Computed values

| Formula | Symmetry | Case | Theory | Result |
|---|---|---|---|---|
| TiMoAl2 | P4/mmm | - | r2SCAN meta-GGA | λ at the reflectance dip 460 nm; dip reflectivity R<sub>dip</sub> 48 % |
| RuNiMnSi | No. 216 | 99Ru Mössbauer effect | r2SCAN meta-GGA | Ru isomer shift relative to Ru metal -0.30 mm/s; eQV_zz(Ru) 0.00 mm/s |
| YGdCF<sub>2</sub> | No. 156 | - | r2SCAN meta-GGA | average Gd Bader charge 1.90 e; average Y Bader charge 2.04 e; average C Bader charge -2.24 e; average F Bader charge -0.85 e |
| W<sub>2</sub>BiO<sub>2</sub>Cl<sub>8</sub> | No. 2 | - | r2SCAN+U+rVV10 | theoretical smallest valence-to-conduction band separation at the same k-point 1.39 eV; theoretical electronic band gap E<sub>g</sub> with SOC included 0.67 eV |